DFT results

crystal	symmetry	functional	result	observed
ordered Zr0.5Ti0.5In	P4/mmm	DFT-r2SCAN	imaginary part of the dielectric constant due to interband transitions at 3 eV 14; imaginary part of the dielectric constant due to interband transitions at 5 eV 15	-
Ba8NiPdAu2	P2/m	DFT-r2SCAN	electron occupation of the 5d subshell per gold atom 9.8; normalized first moment of the occupied Au 5d projected density of states about EF -4.90 eV	-
Zr5Sb3 (zirconium antimonide)	P63/mcm	DFT-r2SCAN	ρλ figure of merit along the worst transport axis 33.7 ×10⁻¹⁶ Ω m²; transport spin polarisation -20 %	-
BaEr2Se4 (barium erbium selenide)	Pnma	r2SCAN+rVV10 shifted to the HSE06 gap	refractive index extrapolated to infinite wavelength 2.49; high-frequency dielectric constant ε∞ 6.18; n at 589 nm 2.66; static electronic birefringence 0.054; birefringence value (Δn) at λ = 589 nm 0.076; photon energy at which the direct absorption coefficient reaches 1 μm⁻¹ 2.94 eV	-
intermetallic Cu2TiSn	P4/mmm	DFT-r2SCAN	volume per atom 15 Å³ per atom	-
intermetallic LaTiSn3	P63/mmc	DFT-r2SCAN	NN Ti–Sn separation 2.77 Å; NN La–Sn separation 3.47 Å	-
NaBH4	Pnma	r2SCAN shifted to the HSE06 gap	refractive index extrapolated to infinite wavelength 1.57; high-frequency dielectric constant ε∞ 2.46; n at 589 nm 1.59; static electronic birefringence 0.008; birefringence value (Δn) at λ = 589 nm 0.008; Vd 48	NaBH4 (Fm-3m): refractive index 1.547 (at 589 nm)
Fe3PtAs4 (iron platinum arsenide)	Pm	r2SCAN + spin-orbit coupling	local orbital moment on Pt with [0.03 0 1] as the spin quantisation axis 0.003 Bohr magnetons; Pt orbital moment for magnetization along the b axis 0.001 Bohr magnetons	-
DyIrSi3 (dysprosium iridium silicide)	I4mm	DFT-r2SCAN	NN Ir–Si separation 2.32 Å; NN Dy–Si separation 3.05 Å	-
Ni12GaSi3 (nickel gallium silicide)	P4/mmm	DFT-r2SCAN	average atomic basin volume of nickel from Bader analysis 10.5 Å³; average atomic basin volume of gallium from Bader analysis 10.8 Å³; average atomic basin volume of silicon from Bader analysis 10.7 Å³	-
intermetallic La3AgAl3Sn2	P-62m	DFT-r2SCAN	main component Vzz of the EFG tensor at La 5.03 ×10²¹ V/m²; EFG asymmetry parameter η at the La site 0.63; La quadrupolar coupling magnitude 25.0 MHz; highest ν_NQR(La) 5.14 MHz; main component Vzz of the EFG tensor at Ag -4.26 ×10²¹ V/m²; EFG asymmetry parameter η at the Ag site 0.00	-
PdPtB (palladium platinum boride)	Pmn21	DFT-r2SCAN	average atomic basin volume of palladium from Bader analysis 15.2 Å³; average atomic basin volume of platinum from Bader analysis 17.5 Å³; average atomic basin volume of boron from Bader analysis 6.1 Å³	-
Y5Pd4Si6	Immm	DFT-r2SCAN	imaginary part of the dielectric constant due to interband transitions at 0.5 eV 34; imaginary part of the dielectric constant due to interband transitions at 0.75 eV 26; imaginary part of the dielectric constant due to interband transitions at 1 eV 23; imaginary part of the dielectric constant due to interband transitions at 1.25 eV 19; imaginary part of the dielectric constant due to interband transitions at 1.5 eV 18; imaginary part of the dielectric constant due to interband transitions at 2 eV 17	-
V2Te3 (vanadium telluride)	P-1	DFT-HSE06	computed band gap 0.0 eV	-
CaZn2AlSi	I-4m2	DFT-r2SCAN	real dielectric function ε1(633 nm) 15; absorptive part ε2 of the complex permittivity for 633 nm light 23	-
intermetallic MgZrRh	P4/nmm	DFT-r2SCAN	real dielectric function ε1(633 nm) 4.7; absorptive part ε2 of the complex permittivity for 633 nm light 21	-
A-site-ordered perovskite Cu3Mn4O12Yb	-	r2SCAN+U	CIE 1976 lightness 57; CIELAB a* 4; color parameter b* -3; CIELAB chroma C* 5	-
intermetallic Mg2TiIr2	Cmmm	DFT-r2SCAN	volume per atom 17 Å³ per atom	-
GaGeNi2O6	R3	DFT-HSE06	computed Eg^dir 1.80 eV	-
intermetallic CePd6Bi	P4/mmm	DFT-r2SCAN	N_5d(EF) of Ce in states/(eV·Ce atom) 0.20; N_4f(EF) of Ce in states/(eV·Ce atom) 1.46; N_4d(EF) of Pd in states/(eV·Pd atom) 0.17; N_6s(EF) of Bi in states/(eV·Bi atom) 0.030; N_6p(EF) of Bi in states/(eV·Bi atom) 0.87	-
Cs4TlAg3F12 (cesium thallium silver fluoride)	Im-3m	DFT-r2SCAN	NN Tl–F separation 2.16 Å; NN Ag–F separation 2.25 Å; NN Cs–F separation 3.18 Å	-
intermetallic MgHfIn2	P4/mmm	DFT-r2SCAN	In quadrupolar coupling magnitude 250 MHz; highest ν_NQR(In) 39.6 MHz	-
Br3Cs6I2	C2/m	r2SCAN+rVV10	average atomic basin volume of cesium from Bader analysis 46.7 Å³; average atomic basin volume of iodine from Bader analysis 64.5 Å³; average atomic basin volume of bromine from Bader analysis 50.2 Å³	-
AuITe	P21/c	r2SCAN+rVV10	hole DOS effective mass 4.1 m_0; Nv at 300 K 2.1e+20 cm⁻³; VB1–VB2 splitting 0.00 eV	-